Simulation summary

A surface C atom (bonded to 3 H, and to B of the adsorbate; 1.2 Å above the adsorbate-free surface's top heavy atom) beside reacted BCl3 (split into CH3BCl2 (with CH3 from the slab, with no bond to the surface) and Cl (on Si)) on amorphous SiO2 with 4.1 Si-CH3 groups/nm² (areal coverage of 0.69 per square nanometer) was studied in r2SCAN on r2SCAN+rVV10 geometries (remark: one small patch, and a learned potential made the glass; other products may be lower), where its ground-state Bader charge of C equals -0.74 e and its net Bader charge of the core-ionized carbon atom, core-hole charge included equals -1.46 e. An O atom (bonded to 2 In and 1 Zn; 3.04 Å from the defect) at interstitial H (charge -1; as H on metal; nearest metals Zn at 1.6 Å, In at 2.5 Å, Zn at 2.7 Å, Zn at 3.0 Å and In at 3.1 Å) in amorphous InGaZnO4 with a low mass density of 4.75 g cm⁻³ was studied in DFT-r2SCAN (remark: such values missed their lab check; a learned potential made the glass; usually not the lowest form at this charge; includes a lasting rearrangement of the glass), where its ¹⁷O quadrupole coupling constant (C_Q) equals 5.44 MHz and its electric-field-gradient (EFG) asymmetry η equals 0.53.